Simulation summary

Calculations on orthorhombic GeSi7O16 in Immm with phonons at Γ and the response to a field (r2SCAN) yield a static permittivity, as AMSET was given it of 11.0 and a polar phonon's effective energy of 114 meV.
Calculations on orthorhombic AgMg2InS4 in Pmn21 (temperature: 600, bands: hse06, carriers: electrons, doping: 19) with phonons at Γ and the response to a field (r2SCAN) yield a static permittivity, as AMSET was given it of 7.4 and a polar phonon's effective energy of 42 meV.
With phonons at Γ and the response to a field (r2SCAN+rVV10), we obtain for rhombohedral RbK2Ag3As2 in R-3m (temperature: 600, bands: hse06, carriers: holes, doping: 19) a static permittivity, as AMSET was given it of 11.0 and a polar phonon's effective energy of 15 meV.
Calculations on monoclinic Te2O5 in P21 with phonons at Γ and the response to a field (r2SCAN+rVV10) yield a static permittivity, as AMSET was given it of 14.3 and a polar phonon's effective energy of 58 meV.
Calculations on monoclinic Rb2WO4 in C2/m with phonons at Γ and the response to a field (r2SCAN) yield a static permittivity, as AMSET was given it of 6.2 and a polar phonon's effective energy of 22 meV.
With phonons at Γ and the response to a field (r2SCAN), we obtain for LiBiPd2O4 in P4/nmm a static permittivity, as AMSET was given it of 14.7 and a polar phonon's effective energy of 30 meV.
Calculations on orthorhombic BaAu2P4 in Fddd with phonons at Γ and the response to a field (r2SCAN) yield a static permittivity, as AMSET was given it of 19.7 and a polar phonon's effective energy of 10 meV.
Calculations on monoclinic Na2GeS3 in P21/c with phonons at Γ and the response to a field (r2SCAN+rVV10) yield a static permittivity, as AMSET was given it of 8.2 and a polar phonon's effective energy of 25 meV.
Calculations on Cd4TeSe3 in P-43m with phonons at Γ and the response to a field (r2SCAN+rVV10) yield a static permittivity, as AMSET was given it of 10.2 and a polar phonon's effective energy of 24 meV.
Calculations on rhombohedral ZnGaPS in R3m (temperature: 600, bands: hse06, carriers: electrons, doping: 19) with phonons at Γ and the response to a field (r2SCAN+rVV10) yield a static permittivity, as AMSET was given it of 9.9 and a polar phonon's effective energy of 44 meV.
Calculations on trigonal LiSbTeO6 in P-31c with phonons at Γ and the response to a field (r2SCAN) yield a static permittivity, as AMSET was given it of 12.1 and a polar phonon's effective energy of 55 meV.
Calculations on TlSe-type TlInTe2 with phonons at Γ and the response to a field (r2SCAN+rVV10) yield a static permittivity, as AMSET was given it of 30.1 and a polar phonon's effective energy of 9 meV.
With phonons at Γ and the response to a field (r2SCAN+rVV10), we obtain for orthorhombic ZrGeTe4 in Cmc21 (temperature: 600, bands: hse06, carriers: electrons, doping: 19) a static permittivity, as AMSET was given it of 16.7 and a polar phonon's effective energy of 15 meV.
Calculations on trigonal Sr2Bi2Te5 in P-3m1 (temperature: 600, carriers: electrons, doping: 19) with phonons at Γ and the response to a field (r2SCAN+rVV10) yield a static permittivity, as AMSET was given it of 32.1 and a polar phonon's effective energy of 15 meV.
With phonons at Γ and the response to a field (r2SCAN+rVV10), we obtain for trigonal Mg2ZnAs2 in P3m1 a static permittivity, as AMSET was given it of 24.7 and a polar phonon's effective energy of 30 meV.
Calculations on Cd5TeS4 in I-4 (temperature: 600, bands: hse06, carriers: electrons, doping: 19) with phonons at Γ and the response to a field (r2SCAN) yield a static permittivity, as AMSET was given it of 9.7 and a polar phonon's effective energy of 32 meV.
Calculations on monoclinic NaSbI4 in C2/m with phonons at Γ and the response to a field (r2SCAN+rVV10) yield a static permittivity, as AMSET was given it of 43.6 and a polar phonon's effective energy of 18 meV.
Calculations on orthorhombic Ga4Te3 in Pnnm with phonons at Γ and the response to a field (r2SCAN+rVV10) yield a static permittivity, as AMSET was given it of 30.4 and a polar phonon's effective energy of 15 meV.
With phonons at Γ and the response to a field (r2SCAN), we obtain for Ba2SrUO6 in P21/c a static permittivity, as AMSET was given it of 15.5 and a polar phonon's effective energy of 45 meV.
Calculations on rhombohedral In6WO12 in R-3 with phonons at Γ and the response to a field (r2SCAN) yield a static permittivity, as AMSET was given it of 35.8 and a polar phonon's effective energy of 59 meV.
With phonons at Γ and the response to a field (r2SCAN), we obtain for orthorhombic BaMg2O3 in Immm a static permittivity, as AMSET was given it of 15.3 and a polar phonon's effective energy of 54 meV.
Calculations on TlBr2 in Pnna with phonons at Γ and the response to a field (r2SCAN+rVV10) yield a static permittivity, as AMSET was given it of 11.0 and a polar phonon's effective energy of 10 meV.
Calculations on tetragonal CdBe4Te5 in I-4m2 with phonons at Γ and the response to a field (r2SCAN+rVV10) yield a static permittivity, as AMSET was given it of 9.0 and a polar phonon's effective energy of 28 meV.
Calculations on trigonal Ca9Sn3O2 in P-3m1 with phonons at Γ and the response to a field (r2SCAN) yield a static permittivity, as AMSET was given it of 29.6 and a polar phonon's effective energy of 24 meV.